DFT results

Calculations on a Re-on-Hf substitution (ReHf) in monoclinic HfO$_2$ (space group P2$_1$/c) (net spin 2 μB at charge +1 and 3 μB at charge 0) with DFT (r2SCAN) (remark: a lower electronic state was found; such values missed their lab check) yield an emission width at 0 K (electron capture at charge +1) of 0.54 eV.